First-principles data

At the r²SCAN level, cubic BaSrZrNbO6 (F-43m) shows a formation energy of -3.31 eV per atom. According to r²SCAN, ZnTi9S16 (Pc) has a formation energy of -1.53 eV per atom. At the r²SCAN level, hexagonal Sc3Ni2Ag3 (P-62m) shows a formation energy of -0.34 eV per atom. According to r²SCAN, orthorhombic BaSrGe3 (Cmcm) has a formation energy of -0.61 eV per atom. According to r²SCAN, monoclinic Na3Y(BO3)2 (P21/c) has a formation energy of -2.69 eV per atom. At the r2SCAN+rVV10 level, monoclinic Cs2LiCu2Br6 (C2/m) shows a formation energy of -1.23 eV per atom. At the r²SCAN level, monoclinic Li3Mg2PaSe6 (C2/m) shows a formation energy of -1.52 eV per atom. At the r2SCAN+rVV10 level, monoclinic Na2CO3·10H2O (Cc) shows a formation energy of -1.21 eV per atom. Experiment gives it a formation enthalpy of -4083 kJ/mol for Na2CO3(H2O)10 (monoclinic, 298 K).